First-principles data

Formula & Case & Method & Remark & Stable charge with the Fermi level at the VBM of orthorhombic Hf0.5Zr0.5O2 [e] & Stable charge with the Fermi level at the CBM of orthorhombic Hf0.5Zr0.5O2 [e] \\
\hline
interstitial O near the interface of orthorhombic Hf0.5Zr0.5O2(100) on amorphous Al2O3 & 2.4 Å into the amorphous Al2O3 from interface 1, bonded to 4 Al at charge 0, bonded to 3 Al at charge -2 & HISS & one site in one model; shallow levels aren't counted & 0.00 & -2 \\